Calculated properties

one-shot HSE06 on r²SCAN+rVV10 orbitals and geometries run on a free-standing (111) film of 8 cation layers cut from monoclinic (P21/c) Hf0.5Zr0.5O2, Hf and Zr in alternate planes, bare (remark: not checked against measurements; the k-mesh can miss a band edge) finished: Eea relative to the bulk conduction-band edge (mean of both sides) = 2.59 eV
r²SCAN+rVV10 run on isolated slab of 7 cation layers cleaved from bulk rutile SnO2 (P42/mnm) along the (001) plane, bare (remark: not checked against measurements; the k-mesh can miss a band edge) finished: Eea relative to the bulk conduction-band edge (mean of both sides) = 4.87 eV